crystal, theory, reactant Hf-F distance to the leaving group [Å], total bond order to the leaving ligand (Wiberg-Mayer analysis), relaxed bond force constant k_relaxed for the bond that dissociates [N/m], "q_Bader(LG), reactant (LG = leaving group) [e]", De to unrelaxed fragments [kJ mol⁻¹]
gas-phase reaction HfF(OMe)3 → Hf(OMe)3 + F, PBE0-D3(BJ), 1.920, 0.76, 374, -0.74, 671